First-principles data

| Crystal | System | Functional | net Bader charge of the carbon atom in the ground state [e] | Final-state partial charge on C from Bader analysis, including the charge of the core hole [e] | Number of electrons gained by the adsorbate on core-hole formation from Bader analysis, which overestimates the charge transfer |
|---|---|---|---|---|---|
| hydroxylated α-cristobalite SiO2(101) (single silanols, 4.9 OH/nm²) | C atom (in a molecule with no bond to the surface; bonded to 2 H, C and P) of intact adsorbed BuPO3H2, coverage 0.61 × 10¹⁴ cm⁻² | r²SCAN on r²SCAN+rVV10 geometries | -0.61 | -1.41 | 0.07 |